Simulation summary

compound & system & theory & ∫(ρ↑ − ρ↓) dV over the atom's Voronoi cell [electrons] \\
\hline
diamond cubic silicon & boron–platinum defect pair (B$_{\mathrm{Si}}$–Pt$_{\mathrm{Si}}$), charge 0, spin 1/2, about C3v symmetry, nucleus: Si with 4 Si at 2.36 to 2.37 Å, 5.77 Å from the atom with the most spin, mean of 3 alike & DD-PBE0 on HSE06 geometries & 0.011 \\